Calculated properties

* LaRuSn<sub>3</sub> (space group #107): PBEsol incompressibility 87 GPa
* HfNb<sub>2</sub>Mo<sub>3</sub>N<sub>6</sub> (space group #149), tungsten substitutional on niobium (site 2 of 2), site fraction 1/6: MS1 D(E) averaged from about 0.4 eV below to about 0.4 eV above E<sub>F</sub> 0.381 states/eV per atom